Calculations on gaseous WOCl4(SMe2) (name: tetrachloro(dimethyl sulfide)oxotungsten) with ωB97X-D3(BJ) yield a narrowest Cl–W–O angle of 98 deg, a maximum Cl–W–O valence angle of 100 deg, a θ_Cl-W-S of 81 deg and a θ_O-W-S of 179 deg.

With ωB97X-D3(BJ), we obtain for gaseous WOCl4(OH2)⁻ (doublet, anion of: aquatetrachlorooxotungsten) a narrowest Cl–W–O angle of 76 deg, a maximum Cl–W–O valence angle of 102 deg and an O-W-O bond angle of 175 deg.